Computed values

At the r2SCAN+rVV10 and r2SCAN level, In2S5Te in P1 shows a strongest infrared line wavenumber of 280 cm^-1, an intensity of the strongest infrared line of 452 km/mol, an IR intensity summed over all modes of 3168 km/mol and a highest polar longitudinal optical phonon frequency of 380 cm^-1. According to r2SCAN, NASICON-type AgHf2O12P3 has a strongest infrared line wavenumber of 1012 cm^-1, an intensity of the strongest infrared line of 9392 km/mol, an IR intensity summed over all modes of 19370 km/mol and a highest polar longitudinal optical phonon frequency of 1249 cm^-1. According to r2SCAN+rVV10 and r2SCAN, Ag6Se8TaV in P-4m2 has a strongest infrared line wavenumber of 249 cm^-1, an intensity of the strongest infrared line of 150 km/mol, an IR intensity summed over all modes of 492 km/mol and a highest polar longitudinal optical phonon frequency of 314 cm^-1. According to r2SCAN, CaH2P4O12 in P21/c has a strongest infrared line wavenumber of 2794 cm^-1, an intensity of the strongest infrared line of 6016 km/mol, an IR intensity summed over all modes of 19916 km/mol and a highest polar longitudinal optical phonon frequency of 2891 cm^-1. At the r2SCAN+U and HSE06 level, α-CrO4P shows a strongest infrared line wavenumber of 1171 cm^-1, an intensity of the strongest infrared line of 1132 km/mol, an IR intensity summed over all modes of 5326 km/mol and a highest polar longitudinal optical phonon frequency of 1295 cm^-1. According to r2SCAN+U and HSE06, CrO6ScTe in P-31c has a strongest infrared line wavenumber of 480 cm^-1, an intensity of the strongest infrared line of 2297 km/mol, an IR intensity summed over all modes of 8040 km/mol and a highest polar longitudinal optical phonon frequency of 767 cm^-1. According to r2SCAN+rVV10 and r2SCAN, IOPr in P4/nmm has a strongest infrared line wavenumber of 345 cm^-1, an intensity of the strongest infrared line of 1333 km/mol, an IR intensity summed over all modes of 1788 km/mol and a highest polar longitudinal optical phonon frequency of 536 cm^-1. At the r2SCAN level, BaCaPb in Pnma shows a strongest infrared line wavenumber of 65 cm^-1, an intensity of the strongest infrared line of 114 km/mol, an IR intensity summed over all modes of 525 km/mol and a highest polar longitudinal optical phonon frequency of 165 cm^-1. According to r2SCAN, B2GaLi3O6 in P-1 has a strongest infrared line wavenumber of 1181 cm^-1, an intensity of the strongest infrared line of 1622 km/mol, an IR intensity summed over all modes of 7886 km/mol and a highest polar longitudinal optical phonon frequency of 1477 cm^-1. At the r2SCAN+rVV10 and r2SCAN level, Hg2Se4Sn in I-4 shows a strongest infrared line wavenumber of 129 cm^-1, an intensity of the strongest infrared line of 407 km/mol, an IR intensity summed over all modes of 1263 km/mol and a highest polar longitudinal optical phonon frequency of 246 cm^-1. According to r2SCAN+rVV10 and r2SCAN, Br5Pb2Rb in I4/mcm has a strongest infrared line wavenumber of 36 cm^-1, an intensity of the strongest infrared line of 342 km/mol, an IR intensity summed over all modes of 953 km/mol and a highest polar longitudinal optical phonon frequency of 153 cm^-1. At the r2SCAN+U and HSE06 level, CrGaNiO4 in Imma shows a strongest infrared line wavenumber of 488 cm^-1, an intensity of the strongest infrared line of 934 km/mol, an IR intensity summed over all modes of 4354 km/mol and a highest polar longitudinal optical phonon frequency of 751 cm^-1. At the r2SCAN+U and HSE06 level, O3V2 in P-1 shows a strongest infrared line wavenumber of 478 cm^-1, an intensity of the strongest infrared line of 1339 km/mol, an IR intensity summed over all modes of 4769 km/mol and a highest polar longitudinal optical phonon frequency of 731 cm^-1. At the r2SCAN+rVV10 and r2SCAN level, GaH2(BH4) in C2/c shows a strongest infrared line wavenumber of 2185 cm^-1, an intensity of the strongest infrared line of 667 km/mol, an IR intensity summed over all modes of 3824 km/mol and a highest polar longitudinal optical phonon frequency of 2531 cm^-1. At the r2SCAN level, Cu2S4TaTl in Ama2 shows a strongest infrared line wavenumber of 416 cm^-1, an intensity of the strongest infrared line of 228 km/mol, an IR intensity summed over all modes of 996 km/mol and a highest polar longitudinal optical phonon frequency of 436 cm^-1. According to r2SCAN+rVV10 and r2SCAN, α-BeBr2 has a strongest infrared line wavenumber of 427 cm^-1, an intensity of the strongest infrared line of 593 km/mol, an IR intensity summed over all modes of 997 km/mol and a highest polar longitudinal optical phonon frequency of 561 cm^-1.